Calculated properties

formula & symmetry & theory & result \\
\hline
PbTh2O2 & P-3m1 & r2SCAN meta-GGA & bulk modulus K 105 GPa \\
Sc2CuN & P4/nmm & r2SCAN meta-GGA & mean atomic volume 14.2 Å³/atom \\